When the reactant complex of the gas-phase reaction Ru(C2H5)Cp(CO)2 + HOSiH2OSiH2OH → Ru(OSiH2OSiH2OH)Cp(CO)2 + C2H6 (singlet; path: proton relay through the neighboring OH; second reactant: a molecular model of a pair of neighbouring silanols; surface modeled: silica) is calculated with ωB97X-D3(BJ), the Mayer bond index of the H-C bond that the reaction creates is 0.00, the r(H–O) for the bond made in the reaction is 2.41 Å and the Mayer bond index of the H-O bond that the reaction creates is 0.03.